[DFT (r2SCAN)] MgO6RhSr2 (R-3, no. 148), Cl substituting for O, 1 in 18 (remark: not the ground state; doubtful): ΔE_sub = 0.69 eV
[DFT (r2SCAN)] orthorhombic Cu2GeSe3 (Imm2), Sn substituting for Se (next to 2 Cu and 2 Ge), 1 in 15: ΔE_sub = 1.02 eV
[hybrid DFT (HSE06)] delta-AuSn (P63/mmc, no. 194), Li substituting for Au, 1 in 16 (remark: doubtful: it includes the strain energy of another functional's geometry): ΔE_sub = -0.41 eV
[PBEsol+D3(BJ)] CuLa2LiO2S2 (P-4m2, no. 115), Mg substituting for Cu, 1 in 4 (remark: doubtful: it includes the strain energy of another functional's geometry): ΔE_sub = 0.32 eV
[MACE-MPA-0 (machine-learned potential)] Cu2La2O5 (Pbam, no. 55), Ca substituting for La, 1 in 8: ΔE_sub = 1.91 eV
[PET-OMat-S (machine-learned potential)] hexagonal diamond Si (P63/mmc), V substituting for Si, 1 in 36: ΔE_sub = 2.66 eV
[DFT-PBEsol] AgAl8Ti2W (P4mm, no. 99), Ge substituting for Al (next to 8 Al and 4 W), 1 in 16: ΔE_sub = 0.63 eV
[SCAN] L12 Pd3Sn (Pm-3m), Mo substituting for Sn, 1 in 8 (remark: doubtful: it includes the strain energy of another functional's geometry): ΔE_sub = 2.21 eV
[rVV10] GaS (R-3m), Pb substituting for S, 1 in 14: ΔE_sub = 3.44 eV
[PET-OMat-S+D3(BJ) (machine-learned potential)] half-Heusler CoSnTa (F-43m, no. 216), Hf substituting for Ta, 1 in 8: ΔE_sub = -0.76 eV
[DFT-PBEsol] AuCuIn2Te4 (I-42m, no. 121), Pb substituting for Au, 1 in 5 (remark: doubtful): ΔE_sub = 0.45 eV
[TM] Rh2AgSe4 (I41/amd), Te substituting for Se, 1 in 16 (remark: doubtful: it includes the strain energy of another functional's geometry): ΔE_sub = 0.08 eV
[r²SCAN+rVV10] S2SeSn6Te3 (C2/m, no. 12), P substituting for Te (site 2 of 2), 1 in 9 (remark: doubtful: the cells may differ in a second way, such as a distortion that only some of them made, so their differences needn't come from the stated change): ΔE_sub = 0.61 eV
[r²SCAN+D4] Al2Ga6NP7 (R3m, no. 160), Se substituting for P (site 3 of 7), 1 in 21: ΔE_sub = 0.50 eV
[MACE-MPA-0 (machine-learned potential)] TiAl3-type InPd3, Hg substituting for In, 1 in 8: ΔE_sub = 1.25 eV
[DFT (r2SCAN)] CdP2Si chalcopyrite, Sb substituting for Si, 1 in 8: ΔE_sub = 2.28 eV
[hybrid DFT (HSE06)] BaCoOS (P21/m, no. 11), Cl substituting for S, 1 in 8: ΔE_sub = 0.61 eV
[DFT-PBEsol] 211 MAX phase AlCV2, Cu substituting for vanadium, 1 in 16: ΔE_sub = 2.64 eV
[DFT-PBEsol] monazite-type LaO4V, S substituting for O (site 2 of 4), 1 in 16: ΔE_sub = 3.37 eV
[DFT (LDA)] In5Al2Sb7 (Cm), Sn substituting for In (site 1 of 5), 1 in 15 (remark: doubtful: it includes the strain energy of another functional's geometry): ΔE_sub = 0.74 eV
[DFT-PBEsol] As3Ga2In2Sb (Fmm2, no. 42), Ge substituting for Sb, 1 in 4: ΔE_sub = 0.64 eV
[hybrid DFT (HSE06)] Cr3Si-type GeV3, Cu substituting for vanadium, 1 in 24: ΔE_sub = 0.66 eV
[hybrid DFT (HSE06)] AuSbSe3Sr (P21/m, no. 11), Na substituting for Sr, 1 in 4 (remark: doubtful: it includes the strain energy of another functional's geometry): ΔE_sub = 2.29 eV
[hybrid DFT (HSE06)] Cu2LaO2Te2Y (P4mm, no. 99), I substituting for Te (site 1 of 2), 1 in 8 (remark: doubtful: it includes the strain energy of another functional's geometry): ΔE_sub = 1.27 eV